compound  system  method  remark  result
bare AlN(10-10)  surface Al atom (bonded to H and 3 N; 0.1 Å below the adsorbate-free surface's top heavy atom) beside intact adsorbed SiH3(NMe2), coverage 1.08 per nm²  r2SCAN+rVV10  at best metastable, as a reacted form is lower  Al–H bond length 1.66 angstrom; shortest Al–N bond length 1.79 angstrom; longest Al–N bond length 1.88 angstrom
zinc-blende ZnS  nearest-neighbor H_i–Al_Zn pair, defect charge 0, point group C3v  HSE06 at r2SCAN's lattice  -  defect bond length d_Al-H from a single-k-point calculation in the 64-site supercell 1.639 angstrom